DFT results

Within transition-state theory on optB88-vdW//r2SCAN+rVV10, the reaction Ru(dmbd)(CO)3 → C9H9O3Ru* + H* (by C-H scission; Ru(dmbd)(CO)3 = tricarbonyl(2,3-dimethylbutadiene)ruthenium) at a full inhibitor layer of butanal (bound by butanal → C4H7O* + ½ H2; 3.8 per nm²), less one molecule per cell, on clean Ru(0001) surface (1.57 nm² cell, gas at 10 Pa) (remark: not checked against measurements; assumes that the H is carried off; with estimated vibrations) is found to have a lg(r$_{net}$ / s⁻¹) per site, competing pathways excluded, T = 150 °C of -2.5, a lg(r$_{net}$ / s⁻¹) per site, competing pathways excluded, T = 250 °C of -2.6 and a lg(r$_{net}$ / s⁻¹) per site, competing pathways excluded, T = 350 °C of -2.6.

The reaction SiMe3(NMe2) → SiMe3* + NMe2* (SiMe3(NMe2) = (dimethylamino)trimethylsilane) on aminated monoclinic HfO2(001), with 3.8 bridging NH2 and 3.8 bridging OH per nm² (1.06 nm² cell, gas at 10 Pa) was studied in transition-state theory on HSE06-D3(BJ)//r2SCAN+rVV10 (remark: r2SCAN+rVV10 missed its lab check on sticking probabilities; the product can fall back, so it assumes a further step that takes 1 s; the slab has a lower form; with estimated vibrations), where its lg(r$_{net}$ / s⁻¹) per site, competing pathways excluded, T = 150 °C equals -15.4, its lg(r$_{net}$ / s⁻¹) per site, competing pathways excluded, T = 250 °C equals -15.4, its lg(r$_{net}$ / s⁻¹) per site, competing pathways excluded, T = 350 °C equals -15.4 and its lg(r$_{net}$ / s⁻¹) per site, competing pathways excluded, T = 450 °C equals -15.4.

Within transition-state theory on r2SCAN+rVV10, the reaction MoCl5 → MoCl4* + Cl* at a full inhibitor layer of trichloro(propyl)silane (bound by Si(nPr)Cl3 + H* → SiC3H7Cl2* + HCl; 2.7 per nm²), less one molecule per cell, on amorphous Al2O3 with 7.2 OH per nm² (1.11 nm² cell, gas at 10 Pa) (remark: not checked against measurements; one patch of a glass that a learned potential made; the product can fall back, so it assumes a further step that takes 1 s; the slab has a lower form; with estimated vibrations) is found to have a lg(r$_{net}$ / s⁻¹) per site, competing pathways excluded, T = 250 °C of -9.2, a lg(r$_{net}$ / s⁻¹) per site, competing pathways excluded, T = 400 °C of -10.2 and a lg(r$_{net}$ / s⁻¹) per site, competing pathways excluded, T = 550 °C of -10.8.

Within transition-state theory on optB88-vdW//r2SCAN+rVV10, the reaction SiH3(NiPr2) → SiH3* + NiPr2* (SiH3(NiPr2) = (diisopropylamino)silane) at a full inhibitor layer of aniline (bound by aniline → C6H6N* + ½ H2; 2.6 per nm²) on bare Mo(110) (1.54 nm² cell, gas at 10 Pa) (remark: not checked against measurements; from a constrained structure, not a true saddle; the final products' energy is unknown; the inhibitors move aside, over an unknown barrier; with estimated vibrations) is found to have a lg(r$_{net}$ / s⁻¹) per site, competing pathways excluded, T = 150 °C of -53.2, a lg(r$_{net}$ / s⁻¹) per site, competing pathways excluded, T = 250 °C of -43.3 and a lg(r$_{net}$ / s⁻¹) per site, competing pathways excluded, T = 350 °C of -36.6.

Within transition-state theory on rev-vdW-DF2//r2SCAN+rVV10, the reaction O-H* + InCp → O-In* + CpH (InCp = (cyclopentadienyl)indium) at a full inhibitor layer of (dimethylamino)trimethylsilane (bound by SiMe3(NMe2) + H* → SiC3H9* + C2H7N; 2.8 per nm²), less one molecule per cell, on a-SiO$_{2}$ slab with 4.1 surface OH per nm² (1.45 nm² cell, gas at 10 Pa) (remark: not checked against measurements; one patch of a glass that a learned potential made; the slab has a lower form; with estimated vibrations) is found to have a lg(r$_{net}$ / s⁻¹) per site, competing pathways excluded, T = 150 °C of -2.5, a lg(r$_{net}$ / s⁻¹) per site, competing pathways excluded, T = 250 °C of -1.9 and a lg(r$_{net}$ / s⁻¹) per site, competing pathways excluded, T = 350 °C of -1.5.

Within transition-state theory on optB88-vdW//r2SCAN+rVV10, the reaction Ru(EtCp)2 → C14H17Ru* + H* (by C-H scission, on the surface's metal atoms; Ru(EtCp)2 = bis(ethylcyclopentadienyl)ruthenium) at a full inhibitor layer of bis(dimethylamino)dimethylsilane (bound by SiMe2(NMe2)2 → SiC4H12N* + C2H6N*; 1.1 per nm²) on pristine (100) surface of TiN (1.78 nm² cell, gas at 10 Pa) (remark: not checked against measurements; assumes that the H is carried off; from a constrained structure, not a true saddle; other bonds change too; with estimated vibrations) is found to have a lg(r$_{net}$ / s⁻¹) per site, competing pathways excluded, T = 150 °C of -9.1, a lg(r$_{net}$ / s⁻¹) per site, competing pathways excluded, T = 250 °C of -7.5 and a lg(r$_{net}$ / s⁻¹) per site, competing pathways excluded, T = 350 °C of -6.4.

The reaction N-H* + HfCl4 → N-HfCl3* + HCl at a full inhibitor layer of methanesulfonic acid (bound by MeSO3H + NH2* → CH3SO3* + NH3; 3.4 per nm²) on amorphous Si$_{3}$N$_{4}$ with surface densities of 4.3 NH$_{2}$ and 4.3 NH per nm² (1.16 nm² cell, gas at 10 Pa) was studied in transition-state theory on optB88-vdW//r2SCAN+rVV10 (remark: not checked against measurements; its edge-sharing tetrahedra may be unusually reactive; one patch of a glass that a learned potential made; the slab has a lower form; with estimated vibrations), where its lg(r$_{net}$ / s⁻¹) per site, competing pathways excluded, T = 150 °C equals -14.9, its lg(r$_{net}$ / s⁻¹) per site, competing pathways excluded, T = 250 °C equals -10.0 and its lg(r$_{net}$ / s⁻¹) per site, competing pathways excluded, T = 350 °C equals -8.3.

The reaction Ru(tmm)(CO)3 → Ru(tmm)(CO)2* + CO* (Ru(tmm)(CO)3 = tricarbonyl(trimethylenemethane)ruthenium) at a full inhibitor layer of benzenethiol (bound by PhSH → C6H5S* + ½ H2; 5.4 per nm²), less one molecule per cell, on bare Cu(111) (1.48 nm² cell, gas at 10 Pa) was studied in transition-state theory on rev-vdW-DF2//r2SCAN+rVV10 (remark: not checked against measurements; a higher saddle may lie on the way; a lower path may exist; the inhibitors move aside, over an unknown barrier; the product can fall back, so it assumes a further step that takes 1 s; with estimated vibrations), where its lg(r$_{net}$ / s⁻¹) per site, competing pathways excluded, T = 150 °C equals -54.9, its lg(r$_{net}$ / s⁻¹) per site, competing pathways excluded, T = 250 °C equals -46.9 and its lg(r$_{net}$ / s⁻¹) per site, competing pathways excluded, T = 350 °C equals -41.5.

The reaction Ru(tmm)(CO)3 → Ru(tmm)(CO)2* + CO (Ru(tmm)(CO)3 = tricarbonyl(trimethylenemethane)ruthenium) at a full inhibitor layer of butylphosphonic acid (bound by BuPO3H2 + OH* → PC4H10O3* + H2O; 3.4 per nm²), less one molecule per cell, on a-TiO$_{2}$ slab with 4.1 surface OH per nm² (1.46 nm² cell, gas at 10 Pa) was studied in transition-state theory on optB88-vdW//r2SCAN+rVV10 (remark: not checked against measurements; a lower path may exist; no saddle was found; one patch of a glass that a learned potential made; the products lie above the transition state; the reference layer relaxed to a lower form; with estimated vibrations), where its lg(r$_{net}$ / s⁻¹) per site, competing pathways excluded, T = 150 °C equals -23.3, its lg(r$_{net}$ / s⁻¹) per site, competing pathways excluded, T = 250 °C equals -18.9 and its lg(r$_{net}$ / s⁻¹) per site, competing pathways excluded, T = 350 °C equals -15.9.

The reaction HfCp2Cl2 → C10H9Cl2Hf* + H* (by C-H scission; HfCp2Cl2 = dichlorobis(cyclopentadienyl)hafnium) at a full inhibitor layer of acetic acid (bound by AcOH → C2H3O2* + ½ H2; 7.4 per nm²), less one molecule per cell, on bare W(110) (1.48 nm² cell, gas at 10 Pa) was studied in transition-state theory on optB88-vdW//r2SCAN+rVV10 (remark: not checked against measurements; from a constrained structure, not a true saddle; the final products' energy is unknown; with estimated vibrations), where its lg(r$_{net}$ / s⁻¹) per site, competing pathways excluded, T = 150 °C equals -47.8, its lg(r$_{net}$ / s⁻¹) per site, competing pathways excluded, T = 250 °C equals -39.0 and its lg(r$_{net}$ / s⁻¹) per site, competing pathways excluded, T = 350 °C equals -33.0.

The reaction MoO2Cl* + H2 → MoHOCl(OH)* on a-Ta$_{2}$O$_{5}$ (4.7 OH/nm²) bearing O-MoO$_{2}$Cl* from O-H* + MoO$_{2}$Cl$_{2}$ → O-MoO$_{2}$Cl* + HCl (1.27 nm² cell, gas at 10 Pa) was studied in transition-state theory on rev-vdW-DF2//r2SCAN+rVV10 (remark: not checked against measurements; one patch of a glass that a learned potential made; the adsorbed and transition states count from slightly different forms of the surface; the precursor's own reaction is doubtful; the product can fall back, so it assumes a further step that takes 1 s; the reference surface relaxed to a lower form; the slab has a lower form; with estimated vibrations), where its lg(r$_{net}$ / s⁻¹) per site, competing pathways excluded, T = 150 °C equals -16.6, its lg(r$_{net}$ / s⁻¹) per site, competing pathways excluded, T = 250 °C equals -15.6, its lg(r$_{net}$ / s⁻¹) per site, competing pathways excluded, T = 350 °C equals -14.9 and its lg(r$_{net}$ / s⁻¹) per site, competing pathways excluded, T = 450 °C equals -14.5.